{"formula": "alpha-quartz silicon(IV) oxide", "case": "platinum interstitial (Ptᵢ), net spin 0 μB at charge +2 and 1 μB at charge +1", "xc": "HSE06", "configuration coordinate displacement ΔQ for the +2/+1 transition [amu^½ Å]": 6.71, "maximum ionic displacement between the +2 and +1 charge states [Å]": 0.49}
{"formula": "polar o-phase (Pca21) HfO₂ containing uncompensated O vacancies at a site concentration of 1.56%", "case": "(001) film at +2% biaxial strain, Hf32O63 cell, lowest unconstrained path found for polarization reversal in 32 formula units", "xc": "r2SCAN+rVV10", "remark": "not checked against measurements; the path passes a structure below both polar states; the saddle is unconfirmed; its saddle is one of uniform reversal; a path that begins at a vacancy wasn't tried", "ΔE_sw (switching barrier) [meV per formula unit]": 30.0}
{"formula": "clean (101̄0) surface of AlN", "case": "C atom (bonded to 2 H and C, and to Al of the surface) of intact adsorbed C2H4, coverage 1.08 per nm²", "xc": "HSE06 ΔSCF on r2SCAN+rVV10 geometries", "remark": "not checked against measurements", "C 1s core-electron binding energy shift (ΔCEBE) relative to C bound to 2 H and C in an isolated C₂H₄ molecule [eV]": -2.95}
{"formula": "reaction PhEt* → cyclo[C(CHCH3)CHCHCHCHCH]* + H* on Ru(10-11)", "case": "PhEt: ethylbenzene", "xc": "r2SCAN+rVV10//rev-vdW-DF2", "remark": "not checked against measurements", "ΔE_r (each adsorbed species calculated separately) [eV]": -0.69}
{"formula": "amorphous InGaZnO4 of low density (5.24 g/cm³)", "case": "In atom (bonded to 5 O; 3.84 Å from the defect) at interstitial H (charge +1; as a hydroxyl; nearest metals Zn at 2.7 Å, Zn at 2.7 Å, Zn at 2.7 Å, Zn at 3.5 Å and In at 3.8 Å)", "xc": "r²SCAN", "remark": "not checked against measurements; a learned potential made the glass; without the cell's charged background, about 0.2 eV higher per unit of positive charge; with the core hole its sign may differ", "initial-state In 1s binding energy relative to the average for indium in the defect-free film [eV]": 0.08, "initial-state In 1s core-level shift (CLS) from the same atom's binding energy in the pristine structure [eV]": 0.01}
{"formula": "gaseous MoO(NH2)2", "case": "name: diamidooxomolybdenum", "xc": "ωB97X-D3(BJ)", "remark": "a ground state's spin is unsure", "zero-point energy E_ZP [eV]": 1.470, "lowest harmonic vibrational wavenumber [cm⁻¹]": 144, "ω_max (harmonic) [cm⁻¹]": 3664}
{"formula": "decomposition of adsorbed CCHCHC to adsorbed CHCHC and adsorbed atomic carbon over the Si-terminated (021) surface of C49-phase TiSi₂ (lattice constants a < c < b)", "xc": "rev-vdW-DF2", "d(C–C) at the saddle point for the bond being cleaved [Å]": 2.14, "magnitude of the TS imaginary frequency with the slab atoms held fixed [cm⁻¹]": 358, "net Bader charge on the adsorbate in the activated complex [e]": -4.05, "E_ZPE(TS) − E_ZPE(IS) [eV]": -0.07}
{"formula": "bare TiN(100) slab", "case": "reaction Ru(tmm)(CO)3 → Ru(tmm)(CO)2* + CO* (Ru(tmm)(CO)3 = tricarbonyl(trimethylenemethane)ruthenium) at a full inhibitor layer of bis(dimethylamino)dimethylsilane (bound by SiMe2(NMe2)2 → SiC4H12N* + C2H6N*; 1.1 per nm²), 1.78 nm² cell, gas at 10 Pa", "xc": "transition-state theory on rev-vdW-DF2//r2SCAN+rVV10", "remark": "not checked against measurements; its electronic state is in doubt; no saddle was found; the products lie above the transition state; with estimated vibrations", "log10 of the site-normalised forward rate (s⁻¹) at 250 °C, reverse step neglected": -5.0}
{"formula": "As dangling bond (backed by two Ga and one As) near the interface of Al2O3 on As-terminated GaAs(001)", "case": "1.2 Å into the GaAs from interface 1, the upper As-terminated (001) face of GaAs against Al2O3, total charge +1, reaction: As-H + H in a bond of the channel → bare As + H2", "xc": "r²SCAN", "remark": "one path at one site in one model; a route with other bond changes is lower; the bonds that change differ from those named; not checked against measurements", "E_TS − E_IS [eV]": 1.96}
{"formula": "gaseous AlH2Et", "case": "name: ethyldihydridoaluminium", "xc": "ωB97M-V//ωB97X-D3(BJ)", "vertical IE [eV]": 9.86, "ionization energy (adiabatic) [eV]": 8.88}
{"formula": "TiO₂/ZrO₂ superlattice (anatase structure, (001) orientation)", "case": "2 and 2 cation planes in turn, stress-free, space group P21/m, the ideal anatase cell's axes a ≤ b, single domain at 0 K and fixed strain", "xc": "r2SCAN+rVV10 with PBEsol's Born charges and ε∞", "remark": "this method missed its lab check", "out-of-plane dielectric constant between fields of ±1 MV/cm": 18.2, "out-of-plane ΔP at E = 1 MV/cm [μC/cm²]": 1.53, "out-of-plane ESD at 1 MV/cm [J/cm³]": 0.76}
{"formula": "amorphous In-Ga-O with In:Ga = 1:2", "case": "O atom (bonded to 2 In and 2 Ga at 1.92 to 2.23 Å), defect-free, quenched sample 2", "xc": "r²SCAN", "remark": "such values missed their lab check; a learned potential made the glass", "¹⁷O QCC (C_Q) [MHz]": 1.47, "quadrupolar asymmetry parameter η_Q": 0.58}
{"formula": "aqueous [MoO2(C3H5O3)(OH)(H2O)]", "case": "octahedral, singlet, ligand bound by 1 alcohol O and 1 carboxyl O, protonated at carboxyl O; ligand, in any protonation state: L-lactate", "xc": "ωB97M-V/SMD//B3LYP-D4 with 12 explicit outer waters", "net intrinsic atomic orbital charge of the outer-sphere water molecules [e]": 0.15}
{"formula": "aqueous cleavage of the Si-O bond of Si(CH3)3-OSi(OH)3 (a cluster model of a silylated oxide or low-k film) by water (helped by acetic acid)", "case": "3 further explicit waters, etchant at 1 mol/L, direct path with no adduct", "xc": "ωB97M-V/C-PCM//B3LYP-D4", "remark": "this method missed its lab check", "activation free energy at 25 °C (largest rise from the reactants or any earlier minimum) [kJ mol⁻¹]": 97.8, "base-10 logarithm of the per-bond Eyring rate in s⁻¹ at 25 °C and an etchant concentration of 1 mol L⁻¹": -4.3}
{"formula": "amorphous oxide with a metal composition of In:Ga:Zn = 1:4:1", "case": "O atom (bonded to 2 In and 1 Ga at 1.87 to 2.08 Å), defect-free, quenched sample 2", "xc": "HSE06 on r2SCAN geometries", "remark": "such values missed their lab check; a learned potential made the glass", "¹⁷O QCC (C_Q) [MHz]": 4.74}
{"formula": "one Cu atom on substrate-free monolayer 1H-MoS₂ with one vacant Mo site", "xc": "r2SCAN+rVV10", "remark": "this method missed its lab check; the saddle is unconfirmed", "penetration transition-state energy vs. free atom [eV]": -5.48, "ΔE_TS for passing through the sheet (ref. bulk Cu) [eV]": -1.34, "energy relative to an adatom on the pristine sheet at the transition state for passing through [eV]": -3.70}
{"formula": "C", "sg": "Fd-3m", "case": "interstitial Si, charge -1, 1 unpaired electron, no free-carrier scattering, 1e20 defects/cm³", "xc": "PBEsol (partly with r2SCAN force constants) + T-matrix and Boltzmann transport", "remark": "the same calculation in r2SCAN missed its lab check on dopants that give free carriers; leaves out scattering by the defect's spin or reorientation; from a small supercell, whose images affect the defect strongly", "phonon thermal conductivity at room temperature with mean free paths limited to 20 nm by boundary scattering [W/m-K]": 58.4, "phonon thermal conductivity at room temperature with mean free paths limited to 100 nm by boundary scattering [W/m-K]": 143, "phonon thermal conductivity at room temperature with mean free paths limited to 1000 nm by boundary scattering [W/m-K]": 263}
{"formula": "wurtzite gallium mononitride", "case": "lithium substitutional on gallium (Li(Ga)), charge +1, spin 3/2, about Cs symmetry, nucleus: Ga with 4 N at 1.92 to 1.95 Å, 1.95 Å from the atom with the most spin, mean of 4 alike", "xc": "PBEsol on HSE06 geometries", "remark": "a lower, rearranged state exists; the ground state is unsure; the isotropic part lacks core polarization", "isotropic hyperfine parameter a(⁶⁹Ga) [MHz]": -25.1, "dipolar hyperfine coupling T(⁶⁹Ga) (A∥ = A_iso + 2T) [MHz]": 0.64}
{"formula": "CF₃ adsorbate on a distorted, bare cubic TaN(100) slab", "case": "coverage 0.65 per nm², reacted: split into CF2 (on Ta) and F (on Ta), 1 C-F bond opened", "xc": "rev-vdW-DF2", "remark": "the same calculation in r2SCAN+rVV10 missed its lab check; the thin slab distorts; the surface is metastable, as it has a lower form; other products may be lower", "reactive adsorption energy relative to the gas-phase molecule (negative = exothermic) [eV]": -4.01}
{"formula": "C dangling bond (backed by three Si, a C adatom over a second-layer C) near the interface of SiO2 on the polar faces of 4H-SiC", "case": "0.4 Å into the amorphous SiO2 from interface 1, the Si face, (0001), of 4H-SiC against SiO2", "xc": "TASK", "remark": "one site in one model; the same calculation in HSE06 missed its lab check", "Hubbard U of the defect level, U_eff, with q = 0 as the middle charge state [eV]": 0.82}
{"formula": "NiCl2(10-14)", "case": "top Ni atom (originally bonded to 5 Cl) carrying 2 C2H5 (the surface has 2 Cl fewer), 1.44 nm² cell", "xc": "r2SCAN+rVV10", "remark": "includes a rearrangement of the surface", "QTAIM charge of the Ni atom [e]": 0.64, "net Bader charge of all ligands [e]": -0.35, "displacement of the Ni atom toward the vacuum [Å]": 0.25, "length of the shortest bond between Ni and a surface atom [Å]": 2.30, "N_b(Ni–surface), remaining": 2}
{"formula": "c-elemental silicon", "case": "zinc–germanium complex (Zn(Si)–Ge(Si)), charge +1, spin 3/2, about C3v symmetry, nucleus: Si with 4 Si at 2.35 to 2.36 Å, 3.82 Å from the atom with the most spin, mean of 3 alike", "xc": "r2SCAN on HSE06 geometries", "remark": "the ground state is unsure; probably depends on the cell's size; sensitive to the k-mesh", "Voronoi atomic spin population ρ [electrons]": 0.035}
{"formula": "reaction Rh(EtCp)* → Rh(cyclo[C(CHCH3)CHCHCHCH])* + H* on Rh(111) precovered with 3.0 I per nm²", "case": "1.01 nm² cell", "xc": "r2SCAN+rVV10//rev-vdW-DF2", "remark": "this method puts whole depositions too far uphill; the slab's lower magnetic state isn't used", "ΔE_r (each adsorbed species calculated separately) [eV]": -0.29}
{"formula": "W5Si3", "sg": "I4/mcm", "case": "interstitial Si", "xc": "RPBE + transition-state theory with r2SCAN vibrations", "remark": "the same calculation in r2SCAN missed its lab check on diffusion in compounds; the barrier is too low for transition-state theory", "log10 D_d ∥ c (defect diffusivity in cm²/s, T = 300 °C)": -4.0}